Simulation summary

formula; method; r(Ga-S), leaving ligand, reactant geometry [Å]; Σ(Wiberg-Mayer bond orders) to the leaving ligand; k_rel (relaxed force constant) of the bond undergoing dissociation [N/m]; q_Bader(LG), reactant (LG = leaving group) [e]; vertical electronic dissociation energy (unrelaxed fragments) [kJ mol⁻¹]
the gas-phase reaction GaEt3(SMe2) → GaEt3 + Me2S; PBE0-D3(BJ); 2.595; 0.43; 37; 0.11; 81